Simulation summary

We ran r2SCAN on Mn2WAl [P4/mmm] and found that its enthalpy of formation is -0.06 eV per atom. We ran r2SCAN+U on CeAmZr2O7 [Imma] and found that its enthalpy of formation is -3.76 eV per atom.